Calculated properties

formula, symmetry, case, method, remark, result
GeSiCSn, "R3m, no. 160", "Sb-for-Sn substitution (Sb_Sn), substituted fraction x = 1/7", PBE+D3(BJ), -, density of states within about 0.4 eV of the Fermi energy 0.134 states/eV per atom
Ta3Nb3Sn2, Pmm2, "Zr substituting for Ta (site 2 of 2), 8.33% Zr", DFT-PBEsol, doubtful, density of states within about 0.4 eV of the Fermi energy 0.995 states/eV per atom
Ti2CoNiSi8, "Cmmm, no. 65", "neutral antisite Ni on the Si sublattice (Ni_Si) (next to 2 Co, 4 Si and 2 Ti), supercell of 24 atoms", DFT-PBE, -, density of states within about 0.4 eV of the Fermi energy 0.476 states/eV per atom
In3P2As, P-3m1, -, DFT-PBEsol, doubtful, density of states within about 0.4 eV of the Fermi energy 0.442 states/eV per atom
W2CuAl5, "Cmmm, no. 65", "ε_biaxial = +1.6%, strain plane (110)", DFT (LDA), -, density of states within about 0.4 eV of the Fermi energy 0.195 states/eV per atom
2H-TaS2, -, "Br-for-S substitution (Br_S), substituted fraction x = 1/16", PBE+D3(BJ), -, density of states within about 0.4 eV of the Fermi energy 0.521 states/eV per atom
Fe2CoNi2, "I4/mmm, no. 139", "Ag-for-Ni substitution (Ag_Ni), substituted fraction x = 1/10", DFT (r2SCAN), -, density of states within about 0.4 eV of the Fermi energy 0.819 states/eV per atom; DOS spin polarization near EF -65.61 %; net spin magnetisation per cell 41.91 Bohr magnetons; largest local spin magnetic moment μ_spin 2.883 Bohr magnetons
Pt2CuAl6, P-3m1, "neutral Cu interstitial, 36-atom cell", LAK, doubtful, density of states within about 0.4 eV of the Fermi energy 0.293 states/eV per atom